Within HSE06+MBD-FI (on r²SCAN+U+rVV10's structures), Fe9 H9 N1 O38 Si13 (P1, #1) (scheme: MBD-FI, parts: layers) is found to have an exfoliation energy E$_{exf}$ from HSE06 with the MBD-FI dispersion correction of 5.6 meV/Å^2.
Cl2 Co3 O10 Si4 (C2/m, #12) (scheme: MBD-FI, parts: layers) was studied in HSE06+MBD-FI (on r²SCAN+U+rVV10's structures, with its gain from restacking), where its exfoliation energy E$_{exf}$ from HSE06 with the MBD-FI dispersion correction equals 11.0 meV/Å^2.
Within HSE06+MBD-FI (on r²SCAN+rVV10's structures), Nb1 Se2 Tl2 (R3m, #160) (scheme: MBD-FI, parts: layers) is found to have an exfoliation energy E$_{exf}$ from HSE06 with the MBD-FI dispersion correction of 23.8 meV/Å^2.
Within HSE06+MBD-FI (on r²SCAN+D4's structures), chalcostibite CuSbS$_2$ (scheme: MBD-FI, parts: layers) is found to have an exfoliation energy E$_{exf}$ from HSE06 with the MBD-FI dispersion correction of 48.6 meV/Å^2.
ordered TaTe$_{0.25}$S$_{1.75}$ (P3m1, #156) (scheme: MBD-FI, parts: layers) was studied in HSE06+MBD-FI (on r²SCAN+rVV10's structures), where its exfoliation energy E$_{exf}$ from HSE06 with the MBD-FI dispersion correction equals 20.0 meV/Å^2.
Within HSE06+MBD-FI (on r²SCAN+D4's structures), H1 O3 Sb1 (P-1, #2) (scheme: MBD-FI, parts: layers) is found to have an exfoliation energy E$_{exf}$ from HSE06 with the MBD-FI dispersion correction of 28.4 meV/Å^2.
Within HSE06+MBD-FI (on r²SCAN+rVV10's structures, with its gain from restacking), Cu2 N1 S4 (P2/m, #10) (scheme: MBD-FI, parts: layers) is found to have an exfoliation energy E$_{exf}$ from HSE06 with the MBD-FI dispersion correction of 6.6 meV/Å^2.
Mn3 O12 Se4 (P-1, #2) (scheme: MBD-FI, parts: layers) was studied in HSE06+MBD-FI (on r²SCAN+U+rVV10's structures), where its exfoliation energy E$_{exf}$ from HSE06 with the MBD-FI dispersion correction equals 15.5 meV/Å^2.
Within HSE06+MBD-FI (on r²SCAN+U+rVV10's structures), Co4(HPO2Cl)(H2PO2)3Cl4·4H2O (P1) (scheme: MBD-FI, parts: layers) is found to have an exfoliation energy E$_{exf}$ from HSE06 with the MBD-FI dispersion correction of 6.9 meV/Å^2.
Within HSE06+MBD-FI (on r²SCAN+rVV10's structures), 2H-WS$_2$ (P6$_3$/mmc, #194) (scheme: MBD-FI, parts: layers) is found to have an exfoliation energy E$_{exf}$ from HSE06 with the MBD-FI dispersion correction of 18.7 meV/Å^2.
Within HSE06+MBD-FI (on r²SCAN+rVV10's structures), PdVTe2 (Pmna) (scheme: MBD-FI, parts: layers) is found to have an exfoliation energy E$_{exf}$ from HSE06 with the MBD-FI dispersion correction of 27.6 meV/Å^2.
Within HSE06+MBD-FI (on r²SCAN+D4's structures), HfSe5 (Cmcm) (scheme: MBD-FI, parts: layers) is found to have an exfoliation energy E$_{exf}$ from HSE06 with the MBD-FI dispersion correction of 13.7 meV/Å^2.
Co3 H2 O12 Si4 (P-1, #2) (scheme: MBD-FI, parts: layers) was studied in HSE06+MBD-FI (on r²SCAN+U+rVV10's structures), where its exfoliation energy E$_{exf}$ from HSE06 with the MBD-FI dispersion correction equals 10.0 meV/Å^2.